When monoclinic C6H8N2 [No. 14] (at 6 GPa) is calculated with rVV10, the lowest zone-centre optic mode frequency (negative when imaginary) is 102.5 1/cm.
We ran HSE06 on Rb2GeClBr3 [Immm] and found that its theoretical band-gap energy is 1.72 eV.
We ran LAK on tetragonal BaTi2HfO6 [No. 123] and found that its density of states within about 0.2 eV of the Fermi energy is 0.488 states/eV per atom.
We ran HSE06 on monoclinic Cu2HgPbS3Se [No. 9] and found that its density of states within about 0.4 eV of the Fermi energy is 0.162 states/eV per atom.
When tetragonal YSc2As3 [No. 139] is calculated with PET-OMAD-S (machine-learned potential), the volume per atom is 21.3 Å³ per atom.
When monoclinic PbHgTe2 [No. 12] is calculated with TASK, the density of states within about 0.4 eV of the Fermi energy is 0.273 states/eV per atom.
We ran r2SCAN on tetragonal Hf2TiRu [No. 123] (+0.75% biaxial strain in the (001) plane) and found that its volume per atom is 18.4 Å³ per atom.
We ran PBE+U on Eu3Fe2O5 [C2/m] and found that its maximum local spin moment is 6.710 μB.
We ran rVV10+SOC on UNI [P4/nmm] (remark: doubtful) and found that its density of states within about 0.2 eV of the Fermi energy is 0.981 states/eV per atom.
When IrCo3Ni4Ge4 [P3m1] is calculated with PBEsol, the ΔHf is -0.22 eV/atom.
We ran r2SCAN on cubic FeIr3 [No. 221] and found that its theoretical band-gap energy is 0.00 eV.
When pyrite-type PbO2 (+2% uniaxial strain along [111]) is calculated with r2SCAN, the energy difference ΔE with respect to the unstrained lattice is 2.858 meV atom⁻¹ and the uniaxial stress (tension positive) is 3.764 GPa.